Computed values

| Compound | Space group | Method | K0 [GPa] |
|---|---|---|---|
| potassium barium hafnium nitride (KBa7Hf8N16) | R-3m | r2SCAN | 150 |
| rhodium germanide (Rh3Ge2) | P-3m1 | r2SCAN | 193 |
| intermetallic Sc3Hf6Co8 | P2/m | r2SCAN | 130 |
| CsTb7Ni4Cu12Si14Sb2 | P4mm | r2SCAN | 91 |